At the r2SCAN+rVV10 level, monoclinic EuPSe3 [#14] shows a maximum phonon frequency of 473 cm-1, a phonon band centre of 171 cm-1, a ΘD from the first moment of the phonon DOS of 329 K, a largest phonon band gap of 140 cm-1, a zero-point energy correction of 31.8 meV atom⁻¹ and a constant-volume specific heat capacity at 298 K of 0.274 kJ/(kg K).
At the r2SCAN+rVV10 level, orthorhombic La2Te2S [#36] shows a maximum phonon frequency of 291 cm-1, a maximum ωLO(Γ) of 291 cm-1, a phonon band centre of 123 cm-1, a ΘD from the first moment of the phonon DOS of 236 K, a largest phonon band gap of 51 cm-1 and a zero-point energy correction of 22.9 meV atom⁻¹.